[DFT (PBEsol)] ZrHf2Al4 in I4/mmm, lattice fixed to that of ZrTa2Al4: density of states N(E) averaged over approximately E_F ± 0.2 eV = 0.620 states/eV per atom
[WC] Sc4TaCd5 in P4/mmm: density of states N(E) averaged over approximately E_F ± 0.2 eV = 0.965 states/eV per atom
[DFT (PBEsol)] β-USi2 in P6/mmm, (10-10) biaxial strain, ε = +1%: density of states N(E) averaged over approximately E_F ± 0.2 eV = 1.822 states/eV per atom, mean magnitude of the group velocity on the Fermi surface = 1.724 10⁵ m/s, spin polarisation near the Fermi level = 44.55 %, largest local spin magnetic moment μ_spin = 1.299 μB, energy relative to the unstrained structure = 1.708 meV atom⁻¹, average in-plane normal stress (+ tensile, − compressive) = 1.679 GPa
[DFT (PBEsol)] TiCoNi2Ge2 in P4mm, lattice fixed to that of TiPdNi2Ge2: density of states N(E) averaged over approximately E_F ± 0.2 eV = 1.163 states/eV per atom, spin polarisation near the Fermi level = -29.70 %, G_VRH = 42.07 GPa, Young's modulus (Voigt–Reuss–Hill average) = 113.5 GPa, C11 = 159.6 GPa, C12 = 101.0 GPa
[DFT (PBEsol)] Ca2Pt2In in C2/c, ε_biax = +1.5% in the (100) plane, all other strains zero: density of states N(E) averaged over approximately E_F ± 0.2 eV = 0.362 states/eV per atom, energy relative to the unstrained structure = 5.163 meV atom⁻¹, average in-plane normal stress (+ tensile, − compressive) = 2.400 GPa
[vdW-DF-C09] V2Se3 in C2/m, +1.6% uniaxial strain along [010], other dimensions held (remark: doubtful: the average over energy may be far from the value at the Fermi level itself, and can even change the other way): density of states N(E) averaged over approximately E_F ± 0.2 eV = 0.448 states/eV per atom
[r2SCAN meta-GGA] BaAgAl3 in I4mm: density of states N(E) averaged over approximately E_F ± 0.2 eV = 0.424 states/eV per atom, G_VRH = 35.13 GPa, Young's modulus (Voigt–Reuss–Hill average) = 87.34 GPa, C11 = 107.0 GPa, C12 = 16.92 GPa, C13 = 44.90 GPa
[r2SCAN meta-GGA] Ti5ZnGa2 in I4/mmm: density of states N(E) averaged over approximately E_F ± 0.2 eV = 0.882 states/eV per atom
[optB88-vdW] CdV2S6 in C2/m (remark: doubtful): density of states N(E) averaged over approximately E_F ± 0.2 eV = 0.416 states/eV per atom
[r2SCAN+rVV10] ordered TaPtSi0.5Ge0.5 in Pm: density of states N(E) averaged over approximately E_F ± 0.2 eV = 0.336 states/eV per atom
[PBEsol+SOC] NpPd5Al2 in I4/mmm (remark: not the ground state): density of states N(E) averaged over approximately E_F ± 0.2 eV = 0.922 states/eV per atom, largest local spin magnetic moment μ_spin = 3.080 μB, largest absolute orbital contribution to an atom's magnetic moment = 4.049 μB
[OFR2] Hf2CrIr in P4/mmm: density of states N(E) averaged over approximately E_F ± 0.2 eV = 0.646 states/eV per atom, mean magnitude of the group velocity on the Fermi surface = 3.448 10⁵ m/s, spin polarisation near the Fermi level = -57.91 %, largest local spin magnetic moment μ_spin = 1.302 μB
[DFT (PBEsol)] Mn6O in P-31m, -2.25% uniaxial strain along [11-20], other dimensions held: density of states N(E) averaged over approximately E_F ± 0.2 eV = 1.135 states/eV per atom, energy relative to the unstrained structure = 7.228 meV atom⁻¹, uniaxial stress (tension positive) = -10.51 GPa
[vdW-DF-cx] NiTlTe in C2/m, lattice fixed to that of NiTlSe: density of states N(E) averaged over approximately E_F ± 0.2 eV = 0.377 states/eV per atom
[r2SCAN meta-GGA] Sc2TaCo in Imm2: density of states N(E) averaged over approximately E_F ± 0.2 eV = 0.719 states/eV per atom, mean magnitude of the group velocity on the Fermi surface = 3.050 10⁵ m/s, G_VRH = 58.24 GPa, Young's modulus (Voigt–Reuss–Hill average) = 147.0 GPa, ν_H = 0.262, polycrystalline longitudinal sound velocity = 4.894 km/s
[OFR2] CaIrGaSn in Cmc21: density of states N(E) averaged over approximately E_F ± 0.2 eV = 0.469 states/eV per atom
[TM] Ta2MoS4Se2 in P-6m2, (0001) biaxial strain, ε = +3%: density of states N(E) averaged over approximately E_F ± 0.2 eV = 0.609 states/eV per atom
[HSE06 hybrid DFT] Ni2PbGa2 in P63/mmc, lattice fixed to that of Pt2PbGa2: density of states N(E) averaged over approximately E_F ± 0.2 eV = 0.382 states/eV per atom
[DFT (PBEsol)] TiAl2 in Cmmm, +1.5% biaxial strain in the (100) plane: density of states N(E) averaged over approximately E_F ± 0.2 eV = 0.438 states/eV per atom, energy relative to the unstrained structure = 4.814 meV atom⁻¹, average in-plane normal stress (+ tensile, − compressive) = 3.218 GPa
[SCAN] Ti5Ru3 in P4/mmm, (100) biaxial strain, ε = +2.4%: density of states N(E) averaged over approximately E_F ± 0.2 eV = 0.771 states/eV per atom
[SCAN] AuSb4 in I41/a: density of states N(E) averaged over approximately E_F ± 0.2 eV = 0.508 states/eV per atom
[r2SCAN meta-GGA] Cr2Ir in Fd-3m, -0.5% biaxial strain in the (001) plane: density of states N(E) averaged over approximately E_F ± 0.2 eV = 0.675 states/eV per atom, energy relative to the unstrained structure = 0.957 meV atom⁻¹, average in-plane normal stress (+ tensile, − compressive) = -2.560 GPa
[MS-PBEl] Au2Ag3 in I4/mmm: density of states N(E) averaged over approximately E_F ± 0.2 eV = 0.285 states/eV per atom, total energy with respect to the R-3m structure = -10.62 meV atom⁻¹
[DFT (PBEsol)] TlPtBiO6 in P312, -0.8% biaxial strain in the (10-10) plane: density of states N(E) averaged over approximately E_F ± 0.2 eV = 0.181 states/eV per atom, energy relative to the unstrained structure = 1.130 meV atom⁻¹, average in-plane normal stress (+ tensile, − compressive) = -1.450 GPa